orthorhombic VBeS3 (Cmc21, #36); r²SCAN; enthalpy of formation -0.79 eV atom⁻¹
ScOsGe (P-62m); r²SCAN; modulus of rigidity 100 GPa; E-modulus 253 GPa
orthorhombic Al4BaO7 (Pnma, #62); HSE06; calculated VBM–CBM gap 6.03 eV
orthorhombic In2Sc (Cmmm, #65); r²SCAN; plasma energy ħω_p (r2SCAN) 4.28 eV; line resistivity at 8 nm linewidth and 300 K (square cross-section, r2SCAN) 29.9 uOhm cm; resistivity due to phonon scattering at 77 K, calculated with Ziman's formula 3.20 uOhm cm; τ_Drude (300 K, r2SCAN) 14.1 fs; temperature coefficient of the phonon-limited resistivity at 300 K in r2SCAN 0.357 % per K; resistivity ratio of the least conductive to the most conductive direction at the r2SCAN level 1.81
CaWO4 (I41/a); AMSET without the carriers' screening of phonons (r2SCAN's bands fitted to HSE06's, with spin-orbit coupling); electron mobility at 900 K (AMSET) 0.0 cm2/V·s; (S²σ)_max (n-type, T = 900 K, AMSET) 1.2 μW/(cm K²); S (AMSET, ne = 10¹⁹ cm⁻³, T = 900 K) -582 μV/K; ZT at optimal n-type doping (T = 900 K, assumed κL) 0.11; electron mobility μe at 900 K along the second-highest-mobility axis (AMSET) 0.0 cm2/V·s; polar optical phonon scattering rate of electrons in the pure crystal at 900 K 1091.9 per ps
hexagonal InCo (P6/mmm, #191); PBEsol; bulk modulus 120 GPa
AgMg2InS4 (Pmn21), (110) surface; r²SCAN; surface energy 0.47 J/m^2
CaMgGeO4 (Pnma); AMSET without the carriers' screening of phonons (r2SCAN's bands fitted to HSE06's, with spin-orbit coupling); AMSET-calculated hole mobility μh at 300 K 4 cm2/V·s; (S²σ)_max for hole doping (AMSET, T = 300 K) 2.3 μW/(cm K²); p-type Seebeck coefficient S (10¹⁹ cm⁻³, 300 K, AMSET) 468 μV/K; p-type zT_max at 300 K for an assumed κ_lat 0.07; AMSET hole mobility along the second-best axis at 300 K 4 cm2/V·s; intrinsic hole–polar-phonon scattering rate at 300 K 105.4 per ps
HoS (Fm-3m); r²SCAN; mass per unit volume 7.98 g/cc; energy above the convex hull of competing phases -29 meV atom⁻¹; electronic DOS g(EF) 0.42 per eV per atom
monoclinic MoNa3N3 (Cc, #9); r²SCAN; εs 10.5
monoclinic Zn2Zr4O (C2/m, #12); r²SCAN; width of the spectral range with hyperbolic behavior 0.00 eV; chroma in the L*a*b* color space 4; L* 77; a* (+ red, − green) -1; b* (yellowness/blueness) 4; minimum ħω_p over polarizations 2.44 eV
GdPb (P4/mmm), (110) surface; r²SCAN; E_vac − EF 3.29 eV
trigonal InPt2Te3 (P-3m1, #164); r2SCAN+rVV10; volume 24.8 A^3/atom
C15b Ni5Hf; r2SCAN, quasi-harmonic to first order; direction-averaged linear expansion coefficient αL(300 K) computed with the r2SCAN functional 10.32 ppm/°C; r²SCAN mean coefficient of linear thermal expansion (CLTE) between 300 and 1000 K 10.9 ppm/°C; Grüneisen γ (300 K, r²SCAN) 1.91; constant-volume thermal pressure coefficient at 300 K from the r2SCAN functional 6.18 MPa/K
cubic SnCu6O8 (Fm-3m, #225); r2SCAN+U with the gap of HSE06, with independent particles; film extinction coefficient at 248 nm 0.97; refractive index n of the film at 248 nm 2.29
monoclinic YCsP4O12 (C2/c, #15); DD-r2SCANH with spin-orbit coupling; calculated VBM–CBM gap 9.85 eV
Al4AsP3 (P-43m), bands: hse06, direction: fastest, kelvin: 300, field: 100, length: 50, screening: 0.0145; ensemble Monte Carlo (on r2SCAN's valleys corrected by HSE06, with an input set by hand) (remark: with an input chosen by hand); maximum electron drift velocity 1.43 10⁷ cm/s; electron drift velocity at 100 kV/cm 1.33 10⁷ cm/s; average electron velocity over the first 50 nm at 100 kV/cm 1.83 10⁷ cm/s
monoclinic Al2GaInO6 (C2/c, #15), temperature: 300, grain: 1; r²SCAN; highest principal lattice thermal conductivity (LTC) at 300 K from an r2SCAN phonon BTE calculation 7.70 W m⁻¹ K⁻¹; r2SCAN-BTE orientationally averaged lattice thermal conductivity at 300 K in the isotopically pure limit 6.32 W m⁻¹ K⁻¹; 4ph scattering rate Γ_4ph normalised by the total rate for heat-carrying modes at 300 K (BTE with r2SCAN force constants) 5.5 %; phonon mean-free-path at a normalised accumulated thermal conductivity of 0.5 at 300 K (Peierls–Boltzmann equation, r²SCAN) 47.6 nm; a-axis lattice thermal conductivity at 300 K (r2SCAN, phonon BTE) 5.81 W m⁻¹ K⁻¹; lattice contribution to the thermal conductivity along b at 300 K (Boltzmann transport, r2SCAN meta-GGA) 5.41 W m⁻¹ K⁻¹
BiInS2 (P21/m); Boltzmann equation in r2SCAN (remark: without scattering by electrons); κL,max/κL,min at 300 K (r2SCAN, BTE) 1.58; minimum over directions of the lattice thermal conductivity κl at 300 K from r2SCAN Boltzmann transport 1.60 W m⁻¹ K⁻¹; κl,avg (300 K, phonon BTE, r2SCAN) 1.95 W m⁻¹ K⁻¹
rhombohedral IrLa6O12 (R-3, #148); r²SCAN; volume 16.0 A^3/atom
LaMg3Ga2 (C2/m), (11-2) surface; r²SCAN; E_vac − EF 3.53 eV
Y2GaAs (Cmcm), (101) surface; r²SCAN; E_vac − EF 3.57 eV
tetragonal NiTi4Sb2 (I4/mcm, #140); r²SCAN; bulk modulus 97 GPa
trigonal Nb4Ti3Ba8O24 (P-3m1, #164); r2SCANh; calculated VBM–CBM gap 3.26 eV